hybrid DFT (HSE06) gives a (0001) thin film of MgGa2 (about 10 Å thick) (remark: doubtful) a N(E) within ~0.2 eV of E_F of 0.364 states/eV per atom.
DFT (PBEsol) gives MgLaPd2 in R-3m a N(E) within ~0.2 eV of E_F of 0.480 states/eV per atom, an average Fermi velocity of 4.984 10⁵ m/s, a modulus of rigidity (Hill average) of 29.89 GPa, a polycrystalline Young's modulus (Hill) of 79.31 GPa, an elastic modulus C11 of 121.0 GPa and an elastic modulus C12 of 56.29 GPa.
BLYP+SOC predicts that the (10-11) surface of AlB2-type CrB2 in P6/mmm (3.9 Å film) has a N(E) within ~0.2 eV of E_F of 0.469 states/eV per atom, a largest single-site spin moment (m_max) of 0.795 Bohr magnetons and a maximum magnitude of the site-projected orbital moment of 0.005 Bohr magnetons.
hybrid DFT (HSE06) predicts that a (100) film of YTe2 (about 11 Å thick, with S for the outermost Te) (remark: doubtful) has a N(E) within ~0.2 eV of E_F of 0.180 states/eV per atom.
DFT (r2SCAN) gives the (100) Cd2SSe surface in Pmmn (9.7 Å film) a N(E) within ~0.2 eV of E_F of 0.113 states/eV per atom.
HSE12+SOC gives the (100) Hf2IrSi2 surface in Immm (3.8 Å film) a N(E) within ~0.2 eV of E_F of 0.561 states/eV per atom.
DFT (r2SCAN) predicts that the (11-20) ZrNiSi surface in P63mc (6.0 Å film) (remark: doubtful: the cells may differ in a second way, such as a distortion that only some of them made, so their differences needn't come from the stated change) has a N(E) within ~0.2 eV of E_F of 0.802 states/eV per atom.
MS-PBEl gives the (001) CaPtGe surface in P213 (12.9 Å film) a N(E) within ~0.2 eV of E_F of 0.456 states/eV per atom.
BEEF-vdW gives Fe2Co5Ni2Si in P4/mmm a N(E) within ~0.2 eV of E_F of 1.054 states/eV per atom, a spin polarisation in the vicinity of the Fermi level of -59.53 % and a largest single-site spin moment (m_max) of 2.515 Bohr magnetons.
hybrid DFT (HSE06) predicts that a (100) thin film of Pt4NiCu5 (about 13 Å thick (on the ordered crystal's own axes), with Co for the outermost Cu) has a N(E) within ~0.2 eV of E_F of 0.255 states/eV per atom, a spin polarisation in the vicinity of the Fermi level of -17.46 % and a largest single-site spin moment (m_max) of 2.537 Bohr magnetons.
DFT (PBEsol) predicts that the (100) Mg3Pt7 surface in C2/m (13.9 Å film) has a N(E) within ~0.2 eV of E_F of 0.664 states/eV per atom.
hybrid DFT (HSE06) predicts that the (100) CaPtAl surface in P4/nmm (8.4 Å film) has a N(E) within ~0.2 eV of E_F of 0.283 states/eV per atom.
HSE12 gives LaPd2GeSb in P4/nmm a N(E) within ~0.2 eV of E_F of 0.304 states/eV per atom.
hybrid DFT (HSE06) predicts that AgCu2 in P3112 has a N(E) within ~0.2 eV of E_F of 0.194 states/eV per atom.
optB88-vdW gives a (100) thin film of BaZn2Sb2 (about 13 Å thick (on the ordered crystal's own axes), with Hg for the outermost Zn) a N(E) within ~0.2 eV of E_F of 0.432 states/eV per atom.
DFT (PBEsol) gives the (11-20) surface of SrPtZn in P-6m2 (6.5 Å film) a N(E) within ~0.2 eV of E_F of 0.396 states/eV per atom.
DFT (PBEsol) gives ZrTa2WC4 in I-4m2 a N(E) within ~0.2 eV of E_F of 0.343 states/eV per atom, a modulus of rigidity (Hill average) of 217.5 GPa, a polycrystalline Young's modulus (Hill) of 534.2 GPa, an elastic modulus C11 of 722.3 GPa, an elastic modulus C12 of 127.9 GPa and an elastic modulus C13 of 123.1 GPa.
DFT (PBEsol) predicts that the (100) EuAu2Ge2 surface in I4/mmm (4.4 Å film) (remark: doubtful) has a N(E) within ~0.2 eV of E_F of 1.222 states/eV per atom.
HISS gives the (001) ZrTaC2 surface in P4/nmm (9.1 Å film) a N(E) within ~0.2 eV of E_F of 0.213 states/eV per atom.
HISS gives the (001) Co3Si surface in Cmcm (7.3 Å film) (remark: doubtful: the cells may be in different spin or electronic states, so their differences needn't come from the stated change) a N(E) within ~0.2 eV of E_F of 0.138 states/eV per atom, a spin polarisation in the vicinity of the Fermi level of 71.12 % and a largest single-site spin moment (m_max) of 1.802 Bohr magnetons.
rev-vdW-DF2 predicts that the (001) Pd8AuSn2 surface in Immm (17.9 Å film) has a N(E) within ~0.2 eV of E_F of 0.488 states/eV per atom.
r2SCAN+SOC gives the (11-20) ZrAuIn surface in P63/mmc (7.2 Å film) a N(E) within ~0.2 eV of E_F of 0.900 states/eV per atom.
DFT (PBEsol) predicts that AuAg3 in Cmcm has a N(E) within ~0.2 eV of E_F of 0.311 states/eV per atom.
DFT (r2SCAN) gives the (11-20) CoNi2InSb surface in P-6m2 (4.1 Å film) a N(E) within ~0.2 eV of E_F of 1.008 states/eV per atom.